Computed values

DFT-PBEsol gives TiVO4 (space group P-421m) (-1% uniaxial strain along [110]) a net spin moment of 0.2 μ_B/atom.
PBE0@PBE gives a sheet of As2Se3 (-1.2% uniaxial strain in its plane, at right angles to a shortest lattice vector) a theoretical E_gap of 1.8 eV.
PBE+U gives rubidium cobalt niobium oxide (Rb3Co2Nb3O12) (space group P-62m, #189) a net spin moment of 0.0 μ_B/atom.
Stillinger-Weber (force field) gives HgSTeZn (space group R3m, #160) a lowest Γ-point phonon frequency excluding acoustic modes (imaginary reported as negative) of 29.54 cm⁻¹.
DFT-HSE06 predicts that AlLi5N2Te (space group P4/mmm, #123) has a theoretical E_gap of 1.3 eV.
AM05 predicts that strontium hafnium zirconium oxide (Sr2HfZrO6) (space group P4/mmm, #123) (remark: doubtful: it includes the strain energy of another functional's geometry) has an enthalpy of formation of -3.3 eV atom⁻¹.
DFT-r2SCAN predicts that Ge2N8Si3Sn (space group Pm, #6) (+2.4% (010) biaxial strain) has a static dielectric constant ε0 of 10.
LAK gives gallium indium arsenide (Ga4InAs5) (space group R3m, #160) (remark: doubtful: it includes the strain energy of another functional's geometry) an enthalpy of formation of -0.5 eV atom⁻¹.